DFT results

CH2C(NH2)NH2 adsorbate on the Ni/Si-terminated NiSi(111) facet
functional: RPBE//rev-vdW-DF2
remark: the same calculation in rev-vdW-DF2 missed its lab check on binding energies
ΔG_ads (harmonic approximation, 200 °C, 10 Pa): 0.28 eV
ΔG_ads (harmonic approximation, 300 °C, 10 Pa): 0.57 eV
ΔG_ads (harmonic approximation, 400 °C, 10 Pa): 0.85 eV

HfCp(NMe2)3 adsorbed on bare rutile TiO2(110), coverage 0.87 per nm², intact
functional: r2SCAN+rVV10
remark: not checked against measurements; depends on the slab's thickness; at best metastable, as a reacted form is lower in r2SCAN+rVV10
adsorption energy (negative if bound): -1.34 eV

gas-phase reaction Si(OCH3)3(CH2CH2CH3) + Si(O)(OSiH3)3 → Si(OCH3)3(CH2CH2CH2) + Si(OH)(OSiH3)3, second reactant: a molecular model of a non-bridging oxygen, which is an Si-O radical; surface modeled: silica
functional: ωB97M-V//ωB97X-D3(BJ)
Eckart-barrier tunneling enhancement factor at the highest saddle point at 100 °C: 1
Eckart-barrier tunneling enhancement factor at the highest saddle point at 200 °C: 1
Eckart-barrier tunneling enhancement factor at the highest saddle point at 300 °C: 1
Eckart-barrier tunneling enhancement factor at the highest saddle point at 400 °C: 1

planar-constrained hexagonal h-AlN with 8.33% of the cations replaced by Zn and 4.17% by V, stress-free, one quasi-random Al42Zn4V2N48 cell
functional: DFT-PBEsol
remark: not checked against measurements
relative energy (wurtzite phase = 0): 180.6 meV per formula unit

amorphous Al2O3 with 7.2 F per nm², O atom (bonded to C, and to Al of the surface) of intact adsorbed acetylacetone (enol), coverage 0.90 per nm²
functional: r2SCAN ΔSCF on r2SCAN+rVV10 geometries
remark: its lab check passed, but had no case like this; one small patch, and a learned potential made the glass; the surface is metastable, as it has a lower form
O 1s XPS peak position on a binding-energy scale zeroed at the adsorbate-free surface's vacuum level and calibrated with one measured line: 538.56 eV
ΔBE(O 1s) vs. the substrate peak: 0.84 eV
initial-state term of ΔEB(O 1s) relative to the substrate line: 0.50 eV
O 1s core-level shift from the substrate line (final-state part only): 0.34 eV

low-density amorphous InGaZnO4 (5.24 g/cm³), O atom (of a hydroxyl; neighbours In at 2.12 Å (which has 6 O), In at 2.22 Å (5 O); H at 0.974 Å; 0.97 Å from the defect) at interstitial H (charge -1; as a hydroxyl; nearest metals In at 2.4 Å, In at 2.5 Å, Zn at 2.6 Å, Zn at 2.8 Å and Ga at 3.1 Å)
functional: LAK ΔSCF on r2SCAN geometries
remark: a learned potential made the glass; metals trap two of the electrons, and in HSE06 such forms are almost never as stable as charge +1; includes a lasting rearrangement of the glass; without the cell's charged background, about 0.2 eV higher per unit of positive charge
ΔEB(O 1s) with respect to the pristine-film O average: 0.74 eV

an isolated pair of neutral Mg and Os atoms, lowest electronic state found, positive if the Os end is positive
functional: scalar-relativistic r2SCAN
electric dipole moment μ(r = 0.25 Å): 2.25 D
electric dipole moment μ(r = 0.3 Å): 1.70 D
electric dipole moment μ(r = 0.35 Å): 1.50 D
electric dipole moment μ(r = 0.4 Å): 0.47 D
electric dipole moment μ(r = 0.45 Å): -1.03 D
electric dipole moment μ(r = 0.5 Å): 1.22 D

bcc Mo(110) / 3 atomic planes of N-terminated rock-salt TiN(111) / bcc W(110) junction, listed from the bottom up, matched at 10:9:10 surface cells, strained by up to 1.1%, close-packed rows parallel
functional: DFT-PBEsol
remark: the same calculation in r2SCAN missed its lab check; an idealized interface
work of adhesion of the interface between the lower Mo and the TiN layer: 5.07 J/m²
work of adhesion between the TiN and the upper W: 5.32 J/m²

first transition state in the aqueous cleavage of the Si-O bond of Si(CH3)3-OSiH3 (a cluster model of a low-k organosilicate) by acetic acid, 3 further explicit waters, etchant at 1 mol/L, associative path; at this point: Si-O forms
functional: B3LYP-D4/C-PCM
silicon–oxygen separation along the bond to the leaving group: 1.835 angstrom
unsigned wavenumber of the imaginary mode: 51 cm⁻¹
Si···O distance for the bond being formed: 2.183 angstrom
bond angle between the attacking and departing groups: 173 deg

gaseous SiCl2(OEt), name: dichloro(ethoxo)silicon
functional: binary-encounter-Bethe (BEB) theory on Hartree-Fock orbitals with an ωB97M-V threshold
remark: not checked against measurements
⟨σ_ion v⟩ for Maxwellian electrons at kT_e = 2 eV: 3.1e-16 m³/s
⟨σ_ion v⟩ for Maxwellian electrons at kT_e = 3 eV: 2.5e-15 m³/s
⟨σ_ion v⟩ for Maxwellian electrons at kT_e = 5 eV: 1.7e-14 m³/s
⟨σ_ion v⟩ for Maxwellian electrons at kT_e = 10 eV: 9.7e-14 m³/s

gas-phase reaction Al(OiPr)3 + H2O → Al(OH)(OiPr)2 + iPrOH
functional: CCSD(T)//PBE0-D3(BJ)
remark: not checked against measurements
reaction enthalpy ΔHr at T = 298 K: 2.4 kJ/mol

first transition state in the aqueous cleavage of the In-N bond of [In(OH)3-NH2]⁻ (a cluster model of InN in an alkali) by F⁻, 3 further explicit waters, etchant at 1 mol/L, a path on which the metal first binds the new group; at this point: In-F forms
functional: ωB97M-V/SMD//B3LYP-D4
remark: continuum solvation is poor at so high a charge
WBI of the In–N bond to the leaving group: 0.31
IAO charge on the central In atom: 1.50 e
leaving N atom charge (IAO): -0.82 e
Wiberg bond index (WBI) for the incipient In–F bond: 0.10